DFT results

1. (101) surface of α-cristobalite SiO2 with 4.9 Q³ silanols/nm², band of the bend of OH bonded to Si (mixed with the Si-O stretch of OH bonded to Si; motion of the slab's own bonds; the higher in wavenumber of 2 such; one mode per cell) at the reacting site before the step O-HfCl3* + glycol → O-HfCl2(OCH2CH2OH)* + HCl (earlier: HfCl4 binds at O-H and loses Cl as HCl), cell area 1.6 nm²: DFT-PBEsol (remark: not checked against measurements) IR intensity per cell with the field normal to the surface 2.0 km/mol